Simulation summary

formula; symmetry; system; functional; remark; result
La2Ti2SiO9; C2/m; Sn substituting for Ti (Sn_Ti) (site 1 of 2), 1 in 4; SCAN+rVV10; doubtful: it includes the strain energy of another functional's geometry; ΔE_sub 5.4 eV
CsNaCd2Sb2(11-20); P-3m1; 4.8 Å film; r²SCAN; -; computed bandgap energy 1.2 eV
BSe; R-3m; two-dimensional structure, 4 layers; rev-vdW-DF2; -; ionization potential (IP) 5.2 eV
RbNaHg2Br6; R-3; -; DFT-LDA; doubtful: it includes the strain energy of another functional's geometry; ΔHf -1.2 eV atom⁻¹
Y2MnSnO6; R3; Pb substituting for Y (Pb_Y) (site 2 of 2), 1 in 8; GGA-PBEsol; -; "total spin magnetic moment of the cell 19 Bohr magnetons; highest spin moment of any atom 3.907 Bohr magnetons"
K2Na2HgAs2; R-3m; -; r²SCAN; -; electron effective mass m* 0.26 m_e
MnB4; Pnnm; -; HSE; -; "D(E) averaged from about 0.2 eV below to about 0.2 eV above EF 0.055 states/eV per atom; spin polarization near EF -21.06 %; highest spin moment of any atom 0.795 Bohr magnetons"
Cu2MnSiS4; I-42m; neutral Mn vacancy (V_Mn), 32-atom cell, from the pure elements; BEEF-vdW; doubtful: it includes the strain energy of another functional's geometry; formation enthalpy 1.6 eV
MnCoPdAu6; Cm; -; r²SCAN; -; "ν (Hill average) 0.398; longitudinal wave velocity of the polycrystalline aggregate 3.508 km s⁻¹; S-wave velocity of the polycrystalline material 1.443 km s⁻¹; elastic-constant Debye temperature TD 191.3 K"
RuInI6; C2; two-dimensional structure, 1 layer; rev-vdW-DF2; -; E_vac − EF 5.7 eV
FePt4Ni3(100); I4/mmm; 3.8 Å film; HSE; -; computed bandgap energy 0.0 eV
KAgSe(100); P4/nmm; 13.3 Å film; HSEsol; -; ionization potential (IP) 4.1 eV
Mg2Ga10B3N3P12; P1; close pair; r²SCAN+D4; doubtful: it includes the strain energy of another functional's geometry; E_int of the pair (< 0 for attraction) 1.845 eV
Sc2V2O7; C2/m; -; HSE; -; magnetic moment 0.2 μ_B/atom
Ir3Zn2; R-3m; Ga substituting for Zn (Ga_Zn), 1 in 14; DFT-LDA; -; D(E) averaged from about 0.4 eV below to about 0.4 eV above EF 0.689 states/eV per atom
In4Ga3Sb7; I-4m2; Zn substituting for Ga (site 2 of 2), 1 in 6; HSE; doubtful: it includes the strain energy of another functional's geometry; ΔE_sub 0.6 eV
La4RuAu(001); C2/c; 12.2 Å film; r²SCAN+SOC; doubtful: it includes the strain energy of another functional's geometry; E_surf 0.9 J/m2
Hf5ZrRu6(010); Cmmm; 20.5 Å film; GGA-PBEsol; -; E_surf 2.5 J/m2
Ba2N2At; P-1; -; GGA-PBEsol; -; "cell parameter a 4.408 Å; unit cell dimension b 7.330 Å; lattice constant c 8.716 Å"
Ti5ZnSb2; I4/mcm; -; r²SCAN; -; D(E) averaged from about 0.4 eV below to about 0.4 eV above EF 0.896 states/eV per atom
Cs2NaTiCl6; -; (110) slab, about 11 Å thick, with I for the outermost Cl; GGA-PBEsol; -; "average nearest-neighbor distance ⟨dNN⟩ 2.713 Å; height difference Δz between the highest and lowest atoms 11.42 Å; shortest interatomic distance between a substituted site and the remainder of the film 2.679 Å"
ordered InSe0.5S0.5; Pmn21; two-dimensional structure, 3 layers; HSE06+D3; -; "average nearest-neighbor distance ⟨dNN⟩ 2.549 Å; height difference Δz between the highest and lowest atoms 22.18 Å; average spacing between neighboring layers 8.394 Å"
ZrTi2SnSe8; -; neutral Ti vacancy (V_Ti) in a sheet, 24-atom cell; r²SCAN; -; "height difference Δz between the highest and lowest atoms 4.392 Å; average outward movement of the atoms coordinating the defect site -0.139 Å; largest displacement of a host atom 0.700 Å"
Y5Zr3N8; R-3m; -; OFR2; -; D(E) averaged from about 0.4 eV below to about 0.4 eV above EF 0.213 states/eV per atom
RuSb(010); Pnma; 7.6 Å film; GGA-PBEsol; -; E_surf 1.7 J/m2
Ca3Pd2Ag7; R-3m; -; r²SCAN; -; "cell parameter a 5.548 Å; lattice constant c 27.70 Å"
orthorhombic BeSiN2; -; Bi substituting for Be (Bi_Be), 1 in 8; r²SCAN; -; "total spin magnetic moment of the cell 1 Bohr magnetons; highest spin moment of any atom 0.126 Bohr magnetons"
YNiAl3(001); Pnma; 10.6 Å film; r²SCAN; -; E_surf 1.8 J/m2
anatase TiO2; I41/amd; P substituting for O (P_O), 1 in 20; r²SCAN+rVV10; doubtful: it includes the strain energy of another functional's geometry; ΔE_sub 7.5 eV
Ga5Al3N5P3; P3m1; In substituting for Ga (In_Ga) (site 4 of 5), 1 in 15; HSE; -; ΔE_sub 1.8 eV
In3GaAs3Sb; Pmm2; Ge substituting for As (Ge_As) (next to 2 Ga and 2 In), 1 in 12; DFT-LDA; doubtful: it includes the strain energy of another functional's geometry; ΔE_sub 0.8 eV
Hf6N2O; P-31m; P substituting for N (P_N), 1 in 6; HSE; -; ΔE_sub 1.9 eV